FeRh₃Pt₂ (P4/mmm) / r²SCAN with spin–orbit coupling / m_orb(Fe) for M ∥ [−0.30 0.30 1]: 0.044 μ_B / m_orb(Pt) for M ∥ [−0.30 0.30 1]: 0.041 μ_B / Fe orbital moment for magnetization along [110]: 0.046 μ_B / Pt orbital moment for magnetization along [110]: 0.037 μ_B
La₂MnNi₃P₄ (P4̄m2) / r²SCAN with spin–orbit coupling / orbital magnetic moment of manganese with spins along c: 0.006 μ_B / Mn orbital magnetic moment (spin quantization axis along a): 0.017 μ_B